{"formula": "CaV₂O₆ (calcium metavanadate)", "sg": "C2/m", "xc": "DD-r2SCANH", "calculated energy gap [eV]": 5.44}
{"formula": "C₇H₉NO₂Se", "sg": "P1", "xc": "HSEsol", "calculated energy gap [eV]": 5.16}
{"formula": "Ru2Ni3Al3Si2", "sg": "Amm2", "case": "+3% biaxial strain in the (001) plane", "xc": "LDA", "calculated energy gap [eV]": 0.00}
{"formula": "BaCu₄Se₃", "sg": "Cmcm", "xc": "LDA", "calculated energy gap [eV]": 0.00}
{"formula": "VAu4", "sg": "C2/m", "case": "-1.6% biaxial strain in the (001) plane", "xc": "PBEsol+DMFT", "calculated energy gap [eV]": 0.00}
{"formula": "C₂₄H₂₀Si", "sg": "P4̄2₁c", "xc": "r2SCAN+D3(BJ)", "calculated energy gap [eV]": 4.24}
{"formula": "BaCaCu₈As₄", "sg": "C2/m", "xc": "HSE", "calculated energy gap [eV]": 0.00}
{"formula": "CrMn2Pd", "sg": "Fm-3m", "xc": "MS-B86bl", "calculated energy gap [eV]": 0.00}
{"formula": "TaMoS2Se2", "case": "sheet, +4% uniaxial strain along a shortest lattice vector, other dimensions held", "xc": "HSE", "calculated energy gap [eV]": 0.00}
{"formula": "FePd₃Au", "sg": "Cmcm", "xc": "HISS", "calculated energy gap [eV]": 0.00}
{"formula": "Pb₃Zn₃Se₄Te₂", "sg": "P3m1", "xc": "M06", "calculated energy gap [eV]": 1.21}
{"formula": "Hf₄Ti₂SiGe₃", "sg": "Amm2", "case": "+2.4% axial strain along [100] at fixed cross-section", "xc": "HSE", "calculated energy gap [eV]": 0.00}
{"formula": "BaAgSb", "sg": "P-6m2", "xc": "vdW-DF3-opt2", "remark": "doubtful: the gap is so narrow that the bands may be crossed or inverted", "calculated energy gap [eV]": 0.07}
{"formula": "Zn₂Ge₃O₈", "sg": "C2/m", "xc": "mBJ", "calculated energy gap [eV]": 4.20}
{"formula": "PbHg₃Se₃Te", "sg": "Pmm2", "xc": "r2SCANh", "calculated energy gap [eV]": 1.18}
{"formula": "Mg₂Zr₂Mn", "sg": "I4/mmm", "case": "-3% axial strain along [110] at fixed cross-section", "xc": "vdW-DF", "calculated energy gap [eV]": 0.00}